Calculated properties

Calculations on Mn2Ni5Ge (P4/mmm) with r2SCAN yield a mass density of 8.63 g/cc, a decomposition energy ΔEd (compound minus competing phases) of 39 meV/atom, an atomization energy per atom of 4.43 eV per atom and a D(EF) of 0.50 per eV per atom.
With r2SCAN, we obtain for BaLa2Ta2N6 (001) (I4/mmm) a surface energy σ of 0.90 J/m².
With r²SCANh, we obtain for Sc4V2O9 (P-3c1) (remark: the magnetic order is undecided) a maximum magnetic moment on an individual atom of 1.51 Bohr magnetons, a saturation magnetization of 0.28 T and an energy by which FM order is favored over the best competing order of 5 meV per magnetic atom.
Calculations on C15 SrRh2 with r2SCAN yield an atomic volume of 19.0 Å³/atom.
Calculations on TiMn (Pm-3m) with r2SCAN yield a bulk modulus B0 of 92 GPa.
With r²SCAN+rVV10, we obtain for Li2Si2O5 (Ccc2) a calculated band gap of 5.88 eV.
Calculations on K3AuGe4 (Pmmn) with HSE06 yield a calculated band gap of 1.19 eV.
With r2SCAN, we obtain for Hg2CdTe2Se (Cmc21) a formation energy per atom of -0.35 eV per atom.
With r2SCAN, we obtain for Sc4Co4Ge7 (I4/mmm) a mass density of 6.78 g/cc, a decomposition energy ΔEd (compound minus competing phases) of -9 meV/atom, an atomization energy per atom of 4.71 eV per atom and a D(EF) of 0.51 per eV per atom.
With r²SCAN+rVV10, we obtain for Ba2H3I (P-3m1) a modulus of rigidity of 18 GPa and an elastic modulus of 46 GPa.
With HSE06, we obtain for Cr6O11 (P-1) an atomic volume of 9.6 Å³/atom.
Calculations on fluorite-type PtGa2 with the RPA on a second structure type (on r²SCAN's orbitals) yield a RPA relative energy of the rutile structure of 193 meV/atom and an abs(E_RPA − E_RPA(rutile-type)) of 193 meV/atom.
With r2SCAN, we obtain for FePt5 (Cmmm) a total magnetic moment per atom of 0.87 Bohr magnetons per atom.
Calculations on MgBeSe2 (I-42d) with diffusion Monte Carlo on cohesion (with LDA's fixed nodes) yield a DMC cohesive energy of 3.74 eV per atom.
Calculations on Sb2Te3 (100) (Pnma) with r²SCAN+rVV10 yield an IP of 4.85 eV.
With HSE06, we obtain for Ba2PtB10 (Pbam) a calculated band gap of 0.15 eV.
Calculations on KScSiO4 (P31c) with r2SCAN yield an atomic volume of 16.6 Å³/atom.
Calculations on Sc3RhO6 (R-3) with HSE06 yield a calculated direct gap Eg^dir of 3.85 eV.
Calculations on Tl3OCl (P63/mmc) with r²SCAN+rVV10 yield a modulus of rigidity of 8 GPa and an elastic modulus of 22 GPa.
With r2SCAN, we obtain for Ga3SiCN3 (P3m1) a formation energy per atom of -0.57 eV per atom.
With r2SCAN, we obtain for IrB3 (P63/mmc) an atomic volume of 8.5 Å³/atom.
With r2SCAN, we obtain for Cs3Co2F9 (100) (C2/c) an IP of 6.42 eV.
With r2SCAN, we obtain for the (10-10) surface of Hf3Nb2Ga3 (P63/mcm) a surface energy σ of 2.11 J/m².
With r2SCAN, we obtain for Sr2SnS4 (Ama2) a mass density of 3.66 g/cc, a decomposition energy ΔEd (compound minus competing phases) of 16 meV/atom and an atomization energy per atom of 4.30 eV per atom. Measurements on Sr2SnS4 (orthorhombic) find a density of 3.66 g/cm³ (alternative orthorhombic cell, X-ray density).